| Crystal | Symmetry | Functional | Remark | Share of the equilibrium shape on its main form of face [%] |
|---|---|---|---|---|
| Fe₆Co | R3̄m, No. 166 | r2SCAN | 29% if the elements aren't told apart | 16 |
| ordered Hg₀.₈Cd₀.₂S | I4̄m2, No. 119 | r2SCAN+rVV10 | 51% if the elements aren't told apart | 30 |
| Fe₆CoGa | P4/mmm, No. 123 | r2SCAN | 37% if the elements aren't told apart | 21 |
| Cu₃AsSe₄ | I4̄2m, No. 121 | r2SCAN+rVV10 | 72% if the elements aren't told apart | 57 |
| Ti₂FeIrSb₂ | I4̄2d, No. 122 | r2SCAN | 52% if the elements aren't told apart | 32.3 |
| La5Bi2Sb2 | C2/m | r2SCAN+rVV10 | 62% if the elements aren't told apart | 32 |
| Fe2Ni3 | C2/m | r2SCAN+rVV10 | 52% if the elements aren't told apart | 30 |
| Fe₇Al | I4/mmm, No. 139 | r2SCAN | 29% if the elements aren't told apart | 18 |
| Mn2Co3Al | Cmmm | r2SCAN | 42% if the elements aren't told apart | 18 |
| MgZr₂N₃ | Pnma, No. 62 | r2SCAN | 88% if the elements aren't told apart | 54.2 |
| TiNb₃Sn₂C₂ | P3m1, No. 156 | r2SCAN | 23% if the elements aren't told apart | 18 |
| Tb₃P₂S | Immm, No. 71 | r2SCAN+rVV10 | 98% if the elements aren't told apart | 65 |
| Sc₂Rh₃Sn | P3̄m1, No. 164 | r2SCAN+rVV10 | 80% if the elements aren't told apart | 40 |
| Sc₂HfN₃ | C2/m, No. 12 | r2SCAN+rVV10 | 100% if the elements aren't told apart | 67 |
| Sc₄TiN₅ | Immm, No. 71 | r2SCAN | 100% if the elements aren't told apart | 67 |
| ordered W₀.₅Mo₀.₅ | Cmmm, No. 65 | r2SCAN | 50% if the elements aren't told apart | 29 |